Computed values

Ta substituting for Al at the Σ3 (111)[1-10] symmetric tilt grain boundary in CsCl-type RuAl, areal solute density 1.62 atoms/nm²
functional: PBEsol
remark: not checked against measurements; the solute's site lies off the boundary plane
segregation energy from the same sort of site in bulk RuAl (negative if bound) (most stable site): 0.56 eV